DFT results

The (10-11) surface of Ca4Ga2Al (R-3m) (8.7 Å film) was studied in MACE-MPA-0 (machine-learned potential), where its surface energy σ equals 0.66 J/m2.